Calculated properties

gaseous Mo(C2H5)Cl3 / PW6B95-D3(BJ)//ωB97X-D3(BJ) (remark: the singlet is spin-contaminated, so the true gap may be twice this) / singlet energy relative to the triplet: 37.8 kJ/mol
ScCl₃ + SiH₃ → ScCl₂ + SiH₃Cl (abstraction, gas phase) / transition-state theory with Eckart tunneling on PBE0-D3(BJ)//ωB97X-D3(BJ) (remark: not checked against measurements; in ωB97M-V at 300 °C it's limited by the products' separation, so only an upper bound; overstated, as the saddle lies below the reactants) / log10(k∞/cm³ molecule⁻¹ s⁻¹) at 100 °C: -17.1 / log10(k∞/cm³ molecule⁻¹ s⁻¹) at 200 °C: -15.5 / log10(k∞/cm³ molecule⁻¹ s⁻¹) at 300 °C: -14.5 / log10(k∞/cm³ molecule⁻¹ s⁻¹) at 400 °C: -13.8
reaction of Si(GeH₃)(OH)₂–GeH₃ (model compound for SiGe) with HF and the H₃O⁺ ion that cleaves the Si–Ge linkage in water, 3 extra explicit H2O, [preassociated etchant] = 1 M, associative mechanism / B3LYP-D4/C-PCM (remark: this method missed its lab check; ωB97M-V's barriers for Ge and SiGe are far above those from measured etch rates) / free energy difference at 25 °C between the two points that fix the ωB97M-V barrier (upper minus lower): 81.4 kJ/mol
low quartz (O₂Si), Si-site Ge complexed with the O self-interstitial, charge 0, atom: Ge with 4 O at 1.73 to 1.77 Å, part of the defect / DFT (r2SCAN) / ground-state q_Bader(Ge): 2.54 e